Computed values

Compound	Space group	System	Functional	Remark	Energy relative to the Pnnm structure [meV/atom]
1T-PdSe2	P-3m1	started as C2/m	LDA	doubtful: it includes the strain energy of another functional's geometry	-59.98